Simulation summary

beta-ammonium carbamate (NH₄CH₂O₂N) by HSE06 => calculated energy band gap 6.94 eV